Computed values

Calculations on polar orthorhombic (Pca21) ZrO2 with Y on 6.25% of the cation sites and compensating vacancies on 1.56% of the O sites ((001) film at -2% biaxial strain, one quasi-random Zr30Y2O63 cell, single domain, axis 1 the long one and 3 along the polarization as counted from fluorite) with r2SCAN (remark: not checked against measurements; functionals disagree widely) yield an e33 of -0.68 C m⁻². Calculations on Sn-substituted Pca2₁ HfO$_2$, 6.25% of cation sites ((001) film, -2% biaxial strain, Hf$_{30}$Sn$_2$O$_{64}$ SQS cell, single domain, axis 1 = long axis, axis 3 ∥ P (fluorite reference)) with LDA (remark: not checked against measurements) yield an e33 of -1.00 C m⁻², an e31 of -0.90 C m⁻², an e32 of -1.42 C m⁻², an e15 of -0.02 C m⁻² and an e24 of 0.78 C m⁻². With PBEsol, we obtain for wurtzite-type Al$_{0.75}$Sc$_{0.25}$N containing Zr at 6.25% of cation sites and charge-balancing cation vacancies at 2.08% of cation sites (single-domain (0001) epitaxial film, +3% biaxial strain, alloy modeled by one Al$_{32}$Sc$_{12}$Zr$_3$N$_{48}$ SQS) (remark: not checked against measurements; functionals disagree widely) an e33 of 3.74 C m⁻². Calculations on wurtzite Zn$_{0.67}$Mg$_{0.33}$O:Li (4.17% of cation sites) with compensating O vacancies (2.08% of O sites) (cell and ions relaxed to zero stress, one Zn$_{30}$Mg$_{16}$Li$_2$O$_{47}$ SQS cell, single ferroelectric domain) with PBEsol (remark: not checked against measurements) yield an e33 of 1.42 C m⁻², an e31 of -0.61 C m⁻², an e15 of -0.44 C m⁻² and a clamped-film piezoelectric coefficient e$_{31}$,f of -1.40 C m⁻². With r2SCAN+rVV10, we obtain for wurtzite GaN with Gd on 16.7% of the cation sites ((0001) film at -3% biaxial strain, one quasi-random Ga40Gd8N48 cell, single domain) (remark: not checked against measurements) an e33 of 0.55 C m⁻², an e31 of -0.70 C m⁻², an e15 of -0.58 C m⁻² and a clamped-film piezoelectric coefficient e$_{31}$,f of -0.90 C m⁻². Calculations on polar orthorhombic (Pca21) HfO2 with Ca on 3.12% of the cation sites and compensating vacancies on 1.56% of the O sites ((001) film at -3% biaxial strain, one quasi-random Hf31CaO63 cell, single domain, axis 1 the long one and 3 along the polarization as counted from fluorite) with PBEsol (remark: not checked against measurements; functionals disagree widely) yield an e33 of -0.38 C m⁻². Calculations on Mg-doped wurtzite ZnO with Mg on 66.7% of cation sites (cell and ions relaxed to zero stress, one Mg$_{32}$Zn$_{16}$O$_{48}$ SQS cell, single ferroelectric domain) with LDA (remark: not checked against measurements) yield an e33 of 1.70 C m⁻², an e31 of -0.70 C m⁻², an e15 of -0.46 C m⁻² and a clamped-film piezoelectric coefficient e$_{31}$,f of -1.80 C m⁻². Calculations on Ca-doped wurtzite ZnO with Ca on 25% of cation sites (single-domain (0001) epitaxial film, -3% biaxial strain, alloy modeled by one Zn$_{36}$Ca$_{12}$O$_{48}$ SQS) with r2SCAN (remark: not checked against measurements) yield an e33 of 1.17 C m⁻², an e31 of -0.71 C m⁻², an e15 of -0.62 C m⁻² and a clamped-film piezoelectric coefficient e$_{31}$,f of -1.36 C m⁻². With PBEsol, we obtain for non-centrosymmetric orthorhombic ZrO$_2$ (Pca2_1) with a cation-site Y fraction of 12.5%, a compensating O-site vacancy fraction of 3.12% and the dopants filling neighbouring cation sheets one at a time perpendicular to the a direction (0 GPa, relaxed Zr$_{28}$Y$_4$O$_{62}$ supercell, single domain, 1-axis on the long axis, 3-axis on the polarization vector as defined from cubic fluorite) (remark: not checked against measurements; the polar phase is strongly distorted) an e33 of -0.69 C m⁻², an e31 of -0.36 C m⁻², an e32 of -0.93 C m⁻², an e15 of 0.06 C m⁻² and an e24 of 1.07 C m⁻². Calculations on wurtzite AlN with In on 4.17% of the cation sites and Gd on 4.17% of the cation sites (stress-free, one quasi-random Al44In2Gd2N48 cell, single domain) with PBEsol (remark: not checked against measurements) yield an e33 of 1.59 C m⁻², an e31 of -0.64 C m⁻², an e15 of -0.37 C m⁻² and a clamped-film piezoelectric coefficient e$_{31}$,f of -1.17 C m⁻². With r2SCAN+rVV10, we obtain for Yb-doped wurtzite AlN with Yb on 25% of cation sites (cell and ions relaxed to zero stress, one Al$_{36}$Yb$_{12}$N$_{48}$ SQS cell, single ferroelectric domain) (remark: not checked against measurements) an e33 of 2.02 C m⁻², an e31 of -0.74 C m⁻², an e15 of -0.34 C m⁻² and a clamped-film piezoelectric coefficient e$_{31}$,f of -1.70 C m⁻². With r2SCAN+rVV10, we obtain for Ti-substituted Pca2₁ HfO$_2$, 6.25% of cation sites ((001) film, -3% biaxial strain, Hf$_{30}$Ti$_2$O$_{64}$ SQS cell, single domain, axis 1 = long axis, axis 3 ∥ P (fluorite reference)) (remark: not checked against measurements) an e33 of -0.37 C m⁻², an e31 of -0.80 C m⁻², an e32 of -1.73 C m⁻², an e15 of -0.01 C m⁻² and an e24 of 0.90 C m⁻². Calculations on wurtzite ZnO ((0001) film at -2% biaxial strain, single domain) with LDA (remark: not checked against measurements) yield an e33 of 1.11 C m⁻², an e31 of -0.84 C m⁻², an e15 of -0.62 C m⁻² and a clamped-film piezoelectric coefficient e$_{31}$,f of -1.37 C m⁻². With PBEsol, we obtain for wurtzite GaN co-doped with Zn on 2.08% of cation sites and O on 2.08% of anion sites (cell and ions relaxed to zero stress, one Ga$_{47}$ZnN$_{47}$O SQS cell, single ferroelectric domain) (remark: not checked against measurements) an e33 of 0.76 C m⁻², an e31 of -0.42 C m⁻², an e15 of -0.29 C m⁻² and a clamped-film piezoelectric coefficient e$_{31}$,f of -0.61 C m⁻². With r2SCAN, we obtain for polar orthorhombic (Pca21) ZrO$_2$ with Gd on 6.25% of the cation sites and Ta on 6.25% of the cation sites (zero stress, single Zr$_{28}$Gd$_2$Ta$_2$O$_{64}$ SQS, single domain, axis 1 ∥ long axis, axis 3 ∥ P (fluorite reference)) (remark: not checked against measurements) an e33 of -1.59 C m⁻², an e31 of -2.11 C m⁻², an e32 of -1.92 C m⁻², an e15 of -0.31 C m⁻² and an e24 of 0.78 C m⁻². With r2SCAN+rVV10, we obtain for Ga-doped wurtzite Al$_{0.75}$Sc$_{0.25}$N with Ga on 8.33% of cation sites (single-domain (0001) epitaxial film, +3% biaxial strain, alloy modeled by one Al$_{32}$Sc$_{12}$Ga$_4$N$_{48}$ SQS) (remark: not checked against measurements) an e33 of 3.05 C m⁻², an e31 of -0.59 C m⁻², an e15 of -0.09 C m⁻² and a clamped-film piezoelectric coefficient e$_{31}$,f of -2.62 C m⁻². Calculations on polar orthorhombic (Pca21) HfO2 ((111) film at -2% biaxial strain, single domain, axis 1 the long one and 3 along the polarization as counted from fluorite) with r2SCAN (remark: not checked against measurements) yield an e33 of -1.55 C m⁻², an e31 of -1.35 C m⁻², an e32 of -1.50 C m⁻², an e15 of -0.17 C m⁻² and an e24 of 0.69 C m⁻². With r2SCAN+rVV10, we obtain for polar orthorhombic (Pca21) HfO$_2$ with Sc on 6.25% of the cation sites and Ta on 6.25% of the cation sites (zero stress, single Hf$_{28}$Sc$_2$Ta$_2$O$_{64}$ SQS, single domain, axis 1 ∥ long axis, axis 3 ∥ P (fluorite reference)) (remark: not checked against measurements) an e33 of -1.38 C m⁻², an e31 of -1.69 C m⁻², an e32 of -1.47 C m⁻², an e15 of -0.26 C m⁻² and an e24 of 0.64 C m⁻². With HSE06, we obtain for polar orthorhombic (Pca21) Hf0.5Zr0.5O2 with Ce on 18.8% of the cation sites (stress-free, one quasi-random Hf13Zr13Ce6O64 cell, single domain, axis 1 the long one and 3 along the polarization as counted from fluorite) (remark: not checked against measurements) an e33 of -1.23 C m⁻², an e31 of -1.55 C m⁻², an e32 of -1.46 C m⁻², an e15 of -0.22 C m⁻² and an e24 of 0.61 C m⁻². With r2SCAN+rVV10, we obtain for HfO$_2$ (polar orthorhombic, Pca2_1) co-doped with Y on 12.5% and Si on 6.25% of cation sites, with charge-compensating vacancies on 3.12% of the O sublattice (zero stress, single Hf$_{26}$Y$_4$Si$_2$O$_{62}$ SQS, single domain, axis 1 ∥ long axis, axis 3 ∥ P (fluorite reference)) (remark: not checked against measurements; the polar phase is strongly distorted; functionals disagree widely) an e33 of -1.58 C m⁻². Calculations on wurtzite AlN co-doped with Si on 2.08% of cation sites and C on 2.08% of anion sites (cell and ions relaxed to zero stress, one Al$_{47}$SiCN$_{47}$ SQS cell, single ferroelectric domain) with HSE06 (remark: not checked against measurements) yield an e33 of 1.53 C m⁻², an e31 of -0.60 C m⁻², an e15 of -0.32 C m⁻² and a clamped-film piezoelectric coefficient e$_{31}$,f of -1.04 C m⁻². Calculations on polar orthorhombic (Pca21) Hf0.5Zr0.5O2 with Lu on 12.5% of the cation sites and Nb on 12.5% of the cation sites (stress-free, one quasi-random Hf12Zr12Lu4Nb4O64 cell, single domain, axis 1 the long one and 3 along the polarization as counted from fluorite) with r2SCAN (remark: not checked against measurements) yield an e33 of -1.53 C m⁻², an e31 of -2.48 C m⁻², an e32 of -1.90 C m⁻², an e15 of -0.40 C m⁻² and an e24 of 0.75 C m⁻². Calculations on Y-doped polar orthorhombic Hf$_{0.5}$Zr$_{0.5}$O$_2$ (Pca2₁) with Y on 12.5% of cation sites and charge-compensating vacancies on 3.12% of O sites ((111) film, +2% biaxial strain, Hf$_{14}$Zr$_{14}$Y$_4$O$_{62}$ SQS cell, single domain, axis 1 = long axis, axis 3 ∥ P (fluorite reference)) with r2SCAN+rVV10 (remark: not checked against measurements; the polar phase is strongly distorted) yield an e33 of -0.39 C m⁻², an e31 of -1.00 C m⁻², an e32 of -1.37 C m⁻², an e15 of 0.09 C m⁻² and an e24 of 0.90 C m⁻². With PBEsol, we obtain for wurtzite-type GaN containing Si at 18.8% of cation sites and charge-balancing cation vacancies at 6.25% of cation sites (cell and ions relaxed to zero stress, one Ga$_{36}$Si$_9$N$_{48}$ SQS cell, single ferroelectric domain) (remark: not checked against measurements) an e33 of 0.80 C m⁻², an e31 of -0.43 C m⁻², an e15 of -0.29 C m⁻² and a clamped-film piezoelectric coefficient e$_{31}$,f of -0.63 C m⁻².